DFT results

According to ωB97M-V/SMD//B3LYP-D4, H2O2-induced Mo–N bond breaking without O–O dissociation at an oxidized molybdenum nitride surface in water (cluster model: MoO2(OH)-NHMoO2OH) (pathway with the entering group first bound to the metal, at 1 M etchant with 3 more explicit waters) (remark: this method missed its lab check; the metal has fewer neighbors than in many solids, so may react far more easily than its film; the metal may hold too few waters; ωB97M-V's barriers on metals are below measured ones; forms with a further bridge, which can be much lower, were left out) has a ΔG‡(25 °C, largest rise from reactants or any earlier minimum) of 20.7 kJ mol⁻¹ and a log10 k (Eyring, per bond, k in s⁻¹, 25 °C, 1 M etchant) of 9.2.
At the PBE0-D3(BJ)/SMD//B3LYP-D4 level, the wet-etch step cleaving the Si-H bond of SiH(CH3)2-H (cluster model of H-rich SiC or SiCO) with HF2⁻ in water (microsolvated by 3 additional H2O, c(etchant) = 1 mol/L, direct path without an adduct) (remark: this method missed its lab check) shows a ΔG‡(25 °C, largest rise from reactants or any earlier minimum) of 89.1 kJ mol⁻¹ and a log10 k (Eyring, per bond, k in s⁻¹, 25 °C, 1 M etchant) of -2.8.
At the r²SCAN-D4/SMD//B3LYP-D4 level, the aqueous cleavage of the Sn-O bond of SnF3-OSi(OH)3 (a cluster model of a silicate of Sn) by HF with H3O⁺ (3 further explicit waters, etchant at 1 mol/L, its parts already together, an alternative to the lowest path found, a path on which the metal first binds the new group) (remark: this method missed its lab check; the metal has fewer neighbors than in many solids, so may react far more easily than its film; the metal may hold too few waters; ωB97M-V's barriers on metals are below measured ones; forms with a further bridge, which can be much lower, were left out) shows a ΔG‡(25 °C, largest rise from reactants or any earlier minimum) of 35.9 kJ mol⁻¹.
According to ωB97M-V/C-PCM//B3LYP-D4, the aqueous cleavage of the Si-N bond of SiCl(OH)2-NHSiH3 (a cluster model of nitride with leftover Cl) by HF2⁻ with NH4⁺ (3 further explicit waters, etchant at 1 mol/L, its parts already together, associative path) (remark: this method missed its lab check; ωB97M-V's Si-N barriers are far below those from measured etch rates) has a ΔG‡(25 °C, largest rise from reactants or any earlier minimum) of 37.8 kJ mol⁻¹ and a decadic logarithm of the Eyring–Polanyi rate per bond in s⁻¹ at 25 °C with the pre-formed etchant complex at 1 mol dm⁻³ of 6.2.
According to LC-ωPBE-D3(BJ)/SMD//B3LYP-D4, the aqueous cleavage of the Si-C bond of Si(CH3)(OH)2-CH3 (a cluster model of a low-k organosilicate) by acid hydrolysis with H3O⁺ (3 further explicit waters, etchant at 1 mol/L, dissociative path) (remark: this method missed its lab check; probably too high, as the hydronium must stay beside the bond) has a ΔG‡(25 °C, largest rise from reactants or any earlier minimum) of 165.0 kJ mol⁻¹ and a log10 k (Eyring, per bond, k in s⁻¹, 25 °C, 1 M etchant) of -16.1.
At the r²SCAN-D4/SMD//B3LYP-D4 level, the aqueous cleavage of the Si-N bond of Si(NH2)2(OH)-NHSiH3 (a cluster model of silicon nitride) by water (4 further explicit waters, in pure water, associative path) (remark: this method missed its lab check; ωB97M-V's Si-N barriers are far below those from measured etch rates) shows a ΔG‡(25 °C, largest rise from reactants or any earlier minimum) of 46.7 kJ mol⁻¹ and a log₁₀(k_TST/s⁻¹) per bond (pure H₂O, 25 °C) of 4.6.
At the LC-ωPBE-D3(BJ)/SMD//B3LYP-D4 level, Si–O bond cleavage in the hafnium silicate cluster model SiF3–OHf(OH)3 by F⁻ in aqueous solution (with 3 extra explicit water molecules and 1 M etchant, via an associative route other than the lowest route identified) (remark: this method missed its lab check; the metal has fewer neighbors than in many solids, so may react far more easily than its film; the metal may hold too few waters; forms with a further bridge, which can be much lower, were left out) shows a ΔG‡(25 °C, largest rise from reactants or any earlier minimum) of 41.6 kJ mol⁻¹.
According to PBE0-D3(BJ)/SMD//B3LYP-D4, Si-C scission of SiF3-CF3 by HF2⁻ in water, modelling a low-k film before or after plasma exposure (1 M etchant plus 3 more explicit water molecules, associative channel, second alternative to the lowest channel identified) (remark: this method missed its lab check; rough, as a constrained structure stands in for a saddle) has a ΔG‡(25 °C, largest rise from reactants or any earlier minimum) of 110.6 kJ mol⁻¹.